First-principles data

rhombohedral perovskite lanthanum chromium oxide / revPBE / largest on-site spin moment: 2.185 μB [observed: LaCrO3 (Pnma): ordered moment 2.45 μB (for Cr, 4.2 K)]
Mo6Mn6P7 in P-6 / DFT (PBE) / largest on-site spin moment: 2.850 μB
cubic perovskite BaRuO3 in Pm-3m / LDA+SOC / largest on-site spin moment: 0.692 μB
Fe3N4 in Fd-3m, on the lattice of Fe3O4 / DFT (PBE) / largest on-site spin moment: 2.825 μB